DFT results

PBE0-D3(BJ)//ωB97X-D3(BJ) gives the gas-phase dissociative ionization e⁻ + Zn(CH2SiMe3)Cl → ZnCl⁺ + CH2SiMe3 + 2 e⁻ (remark: not checked against measurements) a 0 K thermochemical threshold energy of 12.11 eV.
ωB97M-V//ωB97X-D3(BJ) gives the gas-phase dissociative ionization e⁻ + Ru(Me-amd)2(CO) → Ru(Me-amd)2 + CO⁺ + 2 e⁻ (Me-amd: N,N'-dimethylacetamidinato) (remark: not checked against measurements) a 0 K thermochemical threshold energy of 15.67 eV.
r2SCAN-D4//ωB97X-D3(BJ) predicts that the gas-phase ion-pair formation e⁻ + SiMe3(NEtMe) → SiMe3⁻ + NEtMe⁺ (rearranged) + e⁻ (remark: not checked against measurements) has a 0 K thermochemical threshold energy of 8.34 eV.
PBE0-D3(BJ)//ωB97X-D3(BJ) predicts that the gas-phase dissociative ionization e⁻ + InCl(NMe2) → In(NMe2)⁺ + Cl + 2 e⁻ (remark: not checked against measurements) has a 0 K thermochemical threshold energy of 9.28 eV.
CCSD(T)//ωB97X-D3(BJ) predicts that the gas-phase dissociative electron attachment e⁻ + tBu → Me2C=CH2 + H⁻ (parent molecule: tert-butyl radical) (remark: not checked against measurements) has a 0 K thermochemical threshold energy of 0.76 eV.
B2GP-PLYP-D3(BJ)//ωB97X-D3(BJ) predicts that MoO2(NH2)⁻ formation through loss of neutral NH2 in DEA to gaseous MoO2(NH2)2 (remark: not checked against measurements) has a 0 K thermochemical threshold energy of 2.33 eV.
PBE0-D3(BJ)//ωB97X-D3(BJ) gives the gas-phase ion-pair formation e⁻ + SiF3(OiPr) → SiF2(OiPr)⁺ + F⁻ + e⁻ (remark: not checked against measurements) a 0 K thermochemical threshold energy of 11.21 eV.
r2SCAN-D4//ωB97X-D3(BJ) predicts that the gas-phase dissociative ionization e⁻ + NHtBu → tBu + NH⁺ + 2 e⁻ (parent molecule: tert-butylaminyl radical) (remark: not checked against measurements; a ground state's spin is unsure) has a 0 K thermochemical threshold energy of 16.74 eV.